{"compound": "Nb2VPd9", "space_group": "P4/mmm", "method": "PBEsol", "electronic DOS in a window of about ±0.4 eV centered on the Fermi energy [states/eV per atom]": 0.948, "spin polarization ratio near the Fermi energy [%]": 48.01, "maximum atom-resolved spin moment [μB]": 2.126}
{"compound": "GaAl2BP4", "space_group": "Amm2", "system": "Pb_Al defect, 1-in-8 replacement", "method": "PET-MAD-S 1.6 (machine-learned potential)", "substitutional energy [eV]": 2.4}
{"compound": "CaNiPN", "space_group": "P4/nmm", "system": "(100) slab, 7.2 Å thick layer", "method": "LDA", "electronic DOS in a window of about ±0.2 eV centered on the Fermi energy [states/eV per atom]": 0.432}
{"compound": "TiAl3-type Pd3In", "system": "As_In defect, 1-in-8 replacement", "method": "r2SCAN", "unit-cell edge length a [Å]": 4.138, "unit cell dimension c [Å]": 7.416, "mean distance between the dopant and its 12 nearest neighbours [Å]": 2.794, "volume change per atom [%]": -0.641}
{"compound": "MgRuIrSn", "space_group": "F-43m", "method": "LDA", "remark": "doubtful: it includes the strain energy of another functional's geometry", "ΔHf [eV atom⁻¹]": -0.2}
{"compound": "Mn2FePt4Ni4", "space_group": "Immm", "method": "SevenNet-0 (machine-learned potential)", "remark": "doubtful: it relaxed to a cell whose proportions differ from the given one's by over 8%", "Debye temperature (elastic) [K]": 258.0}
{"compound": "GdLa2O3", "space_group": "P-3m1", "system": "(10-10) slab, 9.2 Å thick layer", "method": "PBEsol", "electronic DOS in a window of about ±0.2 eV centered on the Fermi energy [states/eV per atom]": 0.454, "spin polarization ratio near the Fermi energy [%]": -3.69}
{"compound": "LaYNiCu", "space_group": "Amm2", "system": "(010) surface, 7.5 Å film", "method": "PBEsol", "electronic DOS in a window of about ±0.2 eV centered on the Fermi energy [states/eV per atom]": 0.782}
{"compound": "RhTe6I3", "space_group": "R-3c", "system": "Ir_Rh defect, 1-in-4 replacement", "method": "r²SCAN+rVV10", "unit-cell edge length a [Å]": 15.48, "unit cell dimension c [Å]": 10.00, "mean distance between the dopant and its 6 nearest neighbours [Å]": 2.684, "volume change per atom [%]": 0.035}
{"compound": "chalcopyrite AgGaS2", "space_group": "I-42d", "system": "Au_Ag defect, 1-in-8 replacement", "method": "BEEF-vdW", "remark": "doubtful: it includes the strain energy of another functional's geometry", "substitutional energy [eV]": 0.7}
{"compound": "Ni3AgAl2", "space_group": "P4/mmm", "method": "PBEsol+DMFT", "largest long-lived d-shell local moment in the paramagnetic state [μB]": 0.070, "maximum instantaneous local moment of a d shell [μB]": 0.947, "ratio of the quasiparticle effective mass to the band mass": 1.265}
{"compound": "ordered CsCl0.75Br0.25", "space_group": "Pm-3m", "system": "Br_Cl^{0} defect, relative to the pure elements, supercell of 32 atoms", "method": "HSE06", "remark": "doubtful: it includes the strain energy of another functional's geometry", "defect formation energy [eV]": 0.2}
{"compound": "TiV5Pd2", "space_group": "P-4m2", "system": "Mo_Ti defect, 1-in-4 replacement", "method": "HSE06", "electronic DOS in a window of about ±0.4 eV centered on the Fermi energy [states/eV per atom]": 0.826}
{"compound": "Sc3AlO", "space_group": "Pm-3m", "system": "Ga substituting for Al, 1 in 8", "method": "PET-MAD-S 1.6 (machine-learned potential)", "substitutional energy [eV]": -0.2}
{"compound": "Ga3NPSb", "space_group": "Cm", "system": "(010) slab, 5.6 Å thick layer", "method": "MACE-MPA-0 (machine-learned potential)", "surface energy [J/m²]": 0.5}
{"compound": "RhZnSb", "space_group": "F-43m", "system": "Bi_Sb defect, 1-in-8 replacement", "method": "rev-vdW-DF2", "remark": "doubtful: it includes the strain energy of another functional's geometry", "substitutional energy [eV]": 0.5}